DFT results

compound  space group  system  method  remark  result
(0001) face of AlN with three quarters of its outermost aluminum atoms bound to NH2 and the remainder to NH3  -  surface N atom (bonded to 3 H and Al; donating 2 H bonds to N, donating an H bond to O; 0.1 Å below the adsorbate-free surface's top heavy atom) beside reacted acetic acid (split into C2H3O2 (with no bond to the surface) and H (on N)), at a coverage of 1.00/nm²  r²SCAN+rVV10  the slab has an unscreened polarization field; other products may be lower  shortest bond length N-H 1.02 Å; longest bond length N-H 1.05 Å; bond length N-Al 1.91 Å; shortest hydrogen-bond length from H to its acceptor (donated to N) 1.79 Å; hydrogen-bond length from H to its acceptor (donated to O) 1.69 Å
Re adatom on free-standing graphene with a F-passivated six-atom pore (one ring missing), one F on each of the 6 rim atoms  -  -  RPBE on r²SCAN+rVV10 geometries  the same calculation in r2SCAN+rVV10 missed its lab check; a second code binds it more weakly; a lower state that displaces an atom of the sheet isn't counted  binding energy (at its deepest site, against the free atom, positive if bound) 0.00 eV
H2CS⁻(g) → HCS(g) + H⁻(g)  -  -  ωB97M-V//ωB97X-D3(BJ)  not checked against measurements  dissociation energy at 0 K 3.68 eV
stepped Ir(211) with one Ir atom at a depth of 2.2 Å replaced by Zn  -  -  rev-vdW-DF2  -  height of Zn above the clean surface's top atoms -2.31 Å; displacement of Zn from the lattice site 0.06 Å; distance from Zn to the nearest Ir 2.63 Å; Bader charge of Zn 0.62 e; largest displacement of a host atom 0.07 Å
AlCl/RuAl(100) (Al-terminated)  -  -  detailed balance with unit sticking on RPBE//rev-vdW-DF2  the same calculation in rev-vdW-DF2 missed its lab check on binding energies  log10 of the desorption rate constant in s⁻¹ (200 °C) 4.9; log10 of the desorption rate constant in s⁻¹ (300 °C) 6.7; log10 of the desorption rate constant in s⁻¹ (400 °C) 8.0
first intermediate species in the splitting of the Si–O linkage of Si(OSiH3)3–OH (a molecular cluster model of SiO2) by HF attack in water  -  3 further explicit waters, etchant at 1 mol/L, associative path; at this point: adduct  B3LYP-D4/C-PCM  -  Si-O distance (bond to the leaving group) 1.681 Å; Si-F distance (new bond) 1.756 Å; angle between the new bond and the bond to the leaving group 89 degrees
HfZrO4  Pc  Ga on Hf's site next to interstitial H, polar orthorhombic phase, Hf and Zr in alternate (001) planes, charge 0, atom: Ga with 6 O at 1.95 to 2.07 Å, part of the defect  r²SCAN ΔSCF  such values missed their lab check, which had only other elements  core-level Ga 2p binding-energy shift (relative to Ga on Hf's site at charge -1) 0.17 eV; initial-state part of the Ga 2p shift (relative to Ga on Hf's site at charge -1) 0.15 eV; final-state (screening) part of the Ga 2p shift (relative to Ga on Hf's site at charge -1) 0.02 eV
a-InGaZnO4 model prepared by cooling at 270 K/ps  -  O atom (bonded to 3 In and 1 Zn; 2.92 Å from the defect) at interstitial H (charge +1; as a hydroxyl; nearest metals Zn at 2.4 Å, Zn at 2.5 Å, Zn at 2.6 Å, Ga at 2.6 Å and In at 2.6 Å)  HSE06 on r²SCAN geometries  such values missed their lab check; a learned potential made the glass  quadrupole coupling C_Q of ¹⁷O 2.64 MHz
gaseous CoHCl2  -  name: dichlorohydridocobalt  r²SCAN-D4//ωB97X-D3(BJ)  not checked against measurements  vertical ionization energy 9.78 eV; adiabatic ionization energy (the cation is rearranged) 8.63 eV; vertical electron affinity 2.43 eV; adiabatic electron affinity 2.92 eV
amorphous Si3N4 with 4.3 NH2 and 4.3 NH per nm²  -  reaction [C2H2N3]* + Ru(EtCp)2 → EtCp* + [C2H2N3]Ru(EtCp) (Ru(EtCp)2 = bis(ethylcyclopentadienyl)ruthenium) at a full inhibitor layer of 1,2,4-triazole (bound by triazole + NH2* → C2H2N3* + NH3; 3.4 per nm²), less one molecule per cell,, 1.16 nm² cell  rev-vdW-DF2//r²SCAN+rVV10  not checked against measurements; from a constrained structure, not a true saddle; its edge-sharing tetrahedra may be unusually reactive; one patch of a glass that a learned potential made; the slab has a lower form  transition-state energy (relative to the separated reactants) 4.42 eV; activation barrier (from the adsorbed state) 5.38 eV
polar orthorhombic (Pca21) Hf0.5Zr0.5O2 with La on 6.25% of the cation sites, Ge on 3.12% of the cation sites and compensating vacancies on 1.56% of the O sites  -  stress-free, one quasi-random Zr15Hf14La2GeO63 cell, single domain, axis 1 the long one and 3 along the polarization as counted from fluorite  LDA  not checked against measurements  elastic constant C11 350 GPa; elastic constant C22 377 GPa; elastic constant C33 372 GPa; elastic constant C23 137 GPa; elastic constant C13 130 GPa; elastic constant C12 151 GPa
gas-phase reaction Al(CH3CH(CH3)O)(CH3)2 + Si(OOH)(OSiH3)3 → Al(OOSi(OSiH3)3)(CH3CH(CH3)O)(CH3) + CH4  -  second reactant: a molecular model of a hydroperoxide; surface modeled: silica  PW6B95-D3(BJ)//ωB97X-D3(BJ)  not checked against measurements; another of the model's groups binds in the highest saddle, which may lie too low  activation enthalpy at 298 K (from separated reactants, singlet path) -40.6 kJ/mol